K2PdVS4 (Fddd); r2SCAN+rVV10; EFG tensor eigenvalue Vzz for K 1.53 ×10²¹ V/m²; η of the EFG at K 0.69; modulus of the potassium nuclear quadrupole coupling e²Qq/h 2.23 MHz; max. NQR freq. (K) 1.20 MHz; EFG tensor eigenvalue Vzz for V -2.42 ×10²¹ V/m²; η of the EFG at V 0.78
tetragonal La2Zn4Al3Ge (P-4m2); r²SCAN; EFG tensor eigenvalue Vzz for La 4.67 ×10²¹ V/m²; η of the EFG at La 0.82; modulus of the lanthanum nuclear quadrupole coupling e²Qq/h 23.3 MHz; max. NQR freq. (La) 4.63 MHz; EFG tensor eigenvalue Vzz for Ge -8.72 ×10²¹ V/m²; η of the EFG at Ge 0.00
orthorhombic CaCuSi2 (Cmcm); r²SCAN; EFG tensor eigenvalue Vzz for Ca 1.15 ×10²¹ V/m²; η of the EFG at Ca 0.93; modulus of the calcium nuclear quadrupole coupling e²Qq/h 1.14 MHz; max. NQR freq. (Ca) 0.221 MHz; EFG tensor eigenvalue Vzz for Cu -2.45 ×10²¹ V/m²; η of the EFG at Cu 0.44
AgZnIrF6 (P-31c); r²SCAN; EFG tensor eigenvalue Vzz for F 12.8 ×10²¹ V/m²; η of the EFG at F 0.83
cubic Ni7Ga (Fm-3m); r²SCAN; EFG tensor eigenvalue Vzz for Ga 0.00 ×10²¹ V/m²
BiScIn2O6 (R3); r²SCAN; EFG tensor eigenvalue Vzz for Bi 13.3 ×10²¹ V/m²; η of the EFG at Bi 0.00; modulus of the bismuth nuclear quadrupole coupling e²Qq/h 136 MHz; max. NQR freq. (Bi) 22.7 MHz; EFG tensor eigenvalue Vzz for Sc 1.43 ×10²¹ V/m²; η of the EFG at Sc 0.00
orthorhombic ordered ZrBr1.5Cl0.5 (Pmn2_1); r2SCAN+rVV10; EFG tensor eigenvalue Vzz for Cl 3.31 ×10²¹ V/m²; η of the EFG at Cl 0.72; modulus of the chlorine nuclear quadrupole coupling e²Qq/h 6.53 MHz; max. NQR freq. (Cl) 3.54 MHz
monoclinic Fe2V2O7 (C2/m); r2SCAN+U; EFG tensor eigenvalue Vzz for Fe 18.4 ×10²¹ V/m²; η of the EFG at Fe 0.25; EFG tensor eigenvalue Vzz for V 6.93 ×10²¹ V/m²; η of the EFG at V 0.26; modulus of the vanadium nuclear quadrupole coupling e²Qq/h 8.72 MHz; max. NQR freq. (V) 1.86 MHz
monoclinic Co3RuSb8 (P2/m); r²SCAN; EFG tensor eigenvalue Vzz for Ru 16.6 ×10²¹ V/m²; η of the EFG at Ru 0.68; modulus of the ruthenium nuclear quadrupole coupling e²Qq/h 184 MHz; max. NQR freq. (Ru) 51.4 MHz
trigonal Y3Bi2S (P-3m1); r2SCAN+rVV10; EFG tensor eigenvalue Vzz for Bi 4.27 ×10²¹ V/m²; η of the EFG at Bi 0.00; modulus of the bismuth nuclear quadrupole coupling e²Qq/h 43.6 MHz; max. NQR freq. (Bi) 7.26 MHz; EFG tensor eigenvalue Vzz for S -2.85 ×10²¹ V/m²; η of the EFG at S 0.00
monoclinic RbBeInI4 (P2_1/m); r2SCAN+rVV10; EFG tensor eigenvalue Vzz for Rb 1.05 ×10²¹ V/m²; η of the EFG at Rb 0.67; modulus of the rubidium nuclear quadrupole coupling e²Qq/h 3.39 MHz; max. NQR freq. (Rb) 1.82 MHz; EFG tensor eigenvalue Vzz for Be 0.057 ×10²¹ V/m²; η of the EFG at Be 0.79
monoclinic NaLa2PtO6 (P2_1/c); r²SCAN; EFG tensor eigenvalue Vzz for Na 0.61 ×10²¹ V/m²; η of the EFG at Na 0.86; modulus of the sodium nuclear quadrupole coupling e²Qq/h 1.53 MHz; max. NQR freq. (Na) 0.853 MHz; EFG tensor eigenvalue Vzz for La -9.66 ×10²¹ V/m²; η of the EFG at La 0.17
Y5ZrPt6 (Immm); r²SCAN; EFG tensor eigenvalue Vzz for Zr -0.76 ×10²¹ V/m²; η of the EFG at Zr 0.68; modulus of the zirconium nuclear quadrupole coupling e²Qq/h 3.24 MHz; max. NQR freq. (Zr) 0.904 MHz
Mg14FeBi (P-6m2); r²SCAN; EFG tensor eigenvalue Vzz for Fe -1.27 ×10²¹ V/m²; η of the EFG at Fe 0.20; EFG tensor eigenvalue Vzz for Bi 8.76 ×10²¹ V/m²; η of the EFG at Bi 0.05; modulus of the bismuth nuclear quadrupole coupling e²Qq/h 89.4 MHz; max. NQR freq. (Bi) 14.9 MHz
rhombohedral SrGa2As2 (R-3m); r2SCAN+rVV10; EFG tensor eigenvalue Vzz for Sr -0.06 ×10²¹ V/m²; η of the EFG at Sr 0.00; modulus of the strontium nuclear quadrupole coupling e²Qq/h 0.427 MHz; max. NQR freq. (Sr) 0.071 MHz; EFG tensor eigenvalue Vzz for Ga -6.71 ×10²¹ V/m²; η of the EFG at Ga 0.00
BaMgAgSn2 (I-4m2); r²SCAN; EFG tensor eigenvalue Vzz for Ba 3.38 ×10²¹ V/m²; η of the EFG at Ba 0.00; modulus of the barium nuclear quadrupole coupling e²Qq/h 19.3 MHz; max. NQR freq. (Ba) 9.64 MHz; EFG tensor eigenvalue Vzz for Mg -0.78 ×10²¹ V/m²; η of the EFG at Mg 0.00